Computed values

GGA-PBEsol run on SrPdIrGe2 (strontium palladium iridium germanide) [No. 119] finished: E_f = -0.66 eV/atom
SCAN+rVV10 run on AgAuIn2Se4 [I-4] (remark: doubtful: it includes the strain energy of another functional's geometry) finished: E_f = -0.37 eV/atom
GGA-PBEsol run on ZrPtAg2 intermetallic [No. 63] finished: E_f = -0.40 eV/atom
r2SCAN+D3(BJ) run on Rb2HfIBr5 [No. 107] finished: E_f = -1.99 eV/atom
SCAN run on IrSbTe [No. 198] (remark: doubtful: it includes the strain energy of another functional's geometry) finished: E_f = -0.50 eV/atom
r²SCAN run on InGaCdO4 (indium gallium cadmium oxide) [No. 74] finished: E_f = -1.76 eV/atom
HSE06 run on kesterite BeCu2SnS4 finished: E_f = -0.64 eV/atom
WC run on LuNi4Sn [Cmmm] finished: E_f = -0.33 eV/atom
GGA-PBEsol run on Cs4Na4Po3Te [I4mm] finished: E_f = -0.93 eV/atom
BLYP run on Ni2CuSn intermetallic [No. 119] finished: E_f = 0.11 eV/atom
r²SCAN run on CaAuGaAl2 intermetallic [No. 107] finished: E_f = -0.62 eV/atom
SOGGA run on Ti2Te (titanium telluride) [No. 194] finished: E_f = -0.36 eV/atom
r2SCAN+SOC run on V2IrC (vanadium iridium carbide) [No. 166] finished: E_f = -0.63 eV/atom
SCAN run on Rb3KO2 [P-4m2] finished: E_f = -1.13 eV/atom
r2SCAN+rVV10 run on CdHg2In3Sb3O3 [No. 8] finished: E_f = -0.39 eV/atom
HSE06 run on CuBiHfS4 (copper bismuth hafnium sulfide) [No. 74] finished: E_f = -0.94 eV/atom